DFT results

the reaction HCOO* → CO2* + H* on Ru(10-11) was studied in harmonic transition-state theory on optB88-vdW//rev-vdW-DF2 (remark: the same calculation in rev-vdW-DF2 missed its lab check on barriers), where its log10 of the rate constant of the forward reaction in s⁻¹ at 200 °C equals 6.4, its log10 of the rate constant of the forward reaction in s⁻¹ at 300 °C equals 7.5, its log10 of the rate constant of the forward reaction in s⁻¹ at 400 °C equals 8.2 and its log₁₀(k_−1/s⁻¹), reverse step, per site with θ = 1 for each reacting adsorbate, T = 300 °C equals 7.5. the Langmuir–Hinshelwood step Al(CH₃)₃F* + MoOF₃* → Al(CH₃)₂F* + MoO(CH₃)F₃* on Mo(110) was studied in harmonic transition-state theory on RPBE//rev-vdW-DF2 (remark: a lower minimum lies just before the saddle; only an estimate, as no saddle converged; further bonds break past the saddle), where its log10 of the site-normalized forward rate constant in s⁻¹ at unit coverages, 200 °C equals 2.7, its log10 of the site-normalized forward rate constant in s⁻¹ at unit coverages, 300 °C equals 4.4 and its log10 of the site-normalized forward rate constant in s⁻¹ at unit coverages, 400 °C equals 5.6.